We ran SevenNet-l3i5 (machine-learned potential) on CoCu2 (I4/mmm) and found that its shear modulus (Hill average) is 52.46 GPa, its Young's modulus (Hill average) is 144.0 GPa, its elastic constant C11 is 297.1 GPa, its elastic constant C12 is 85.08 GPa, its elastic constant C13 is 161.9 GPa and its elastic constant C33 is 295.8 GPa.

We ran DFT-LDA on SnGeS₂Se₂ (C2/m) and found that its shear modulus (Hill average) is 22.82 GPa, its Young's modulus (Hill average) is 57.39 GPa and its Poisson's ratio (Hill average) is 0.258.

When WSiGe (Pmmn) is calculated with PET-OMat-S (machine-learned potential), the shear modulus (Hill average) is 136.5 GPa, the Young's modulus (Hill average) is 329.1 GPa, the Poisson's ratio (Hill average) is 0.205, the longitudinal speed of sound in a polycrystal is 5.830 km/s, the transverse speed of sound in a polycrystal is 3.551 km/s and the elastic Debye temperature is 478.4 K.

We ran PET-MAD-S 1.6 (machine-learned potential) on In₅GaP₃Sb₃ (Pm) and found that its shear modulus (Hill average) is 25.61 GPa, its Young's modulus (Hill average) is 66.20 GPa and its highest zone-centre vibration of the computed cell is 306.1 cm⁻¹.

We ran DFT-LDA on GeSb₂STe₃ (R3m) and found that its shear modulus (Hill average) is 28.82 GPa, its Young's modulus (Hill average) is 71.69 GPa, its elastic constant C11 is 93.96 GPa, its elastic constant C12 is 26.81 GPa, its elastic constant C13 is 31.28 GPa and its elastic constant C33 is 60.18 GPa.

When ScGaAl₂O₆ (R3) is calculated with SevenNet-0 (machine-learned potential), the shear modulus (Hill average) is 89.31 GPa, the Young's modulus (Hill average) is 227.4 GPa, the elastic constant C11 is 344.5 GPa, the elastic constant C12 is 146.9 GPa, the elastic constant C13 is 74.46 GPa and the elastic constant C33 is 257.6 GPa.

When SnSiGe₄C₆ (Cm) is calculated with PET-OMAD-S (machine-learned potential), the shear modulus (Hill average) is 128.6 GPa, the Young's modulus (Hill average) is 309.0 GPa, the highest zone-centre vibration of the computed cell is 778.8 cm⁻¹, the energy of mixing from SnSi5C6 and SnGe5C6 in the Cm structure is 12.48 meV/atom, the Poisson's ratio (Hill average) is 0.201 and the Vickers hardness (empirical estimate) is 19.42 GPa.

When PtRu₃Ni₂Si₃ (Amm2) is calculated with MACE-MPA-0 (machine-learned potential), the shear modulus (Hill average) is 82.25 GPa, the Young's modulus (Hill average) is 219.4 GPa, the highest zone-centre vibration of the computed cell is 358.6 cm⁻¹, the Poisson's ratio (Hill average) is 0.334, the longitudinal speed of sound in a polycrystal is 5.685 km/s and the transverse speed of sound in a polycrystal is 2.838 km/s.

We ran SevenNet-l3i5 (machine-learned potential) on Sc₃AlN₄ (C2/m) and found that its shear modulus (Hill average) is 123.6 GPa, its Young's modulus (Hill average) is 308.9 GPa, its Poisson's ratio (Hill average) is 0.249, its longitudinal speed of sound in a polycrystal is 9.429 km/s, its transverse speed of sound in a polycrystal is 5.449 km/s and its elastic Debye temperature is 813.2 K.

When Al5As4Sb (R3m) is calculated with PET-OMAD-S (machine-learned potential), the shear modulus (Hill average) is 33.00 GPa, the Young's modulus (Hill average) is 84.08 GPa, the elastic constant C11 is 110.0 GPa, the elastic constant C12 is 39.74 GPa, the elastic constant C13 is 33.55 GPa and the elastic constant C33 is 124.6 GPa.

When Cu₂InAlO₄ (C2/m) is calculated with DFT (PBE), the shear modulus (Hill average) is 52.56 GPa, the Young's modulus (Hill average) is 140.0 GPa, the Poisson's ratio (Hill average) is 0.332, the longitudinal speed of sound in a polycrystal is 6.087 km/s and the transverse speed of sound in a polycrystal is 3.053 km/s.

We ran PET-OMat-S (machine-learned potential) on HfTiSi₄ (Amm2) and found that its shear modulus (Hill average) is 88.53 GPa and its Young's modulus (Hill average) is 215.7 GPa.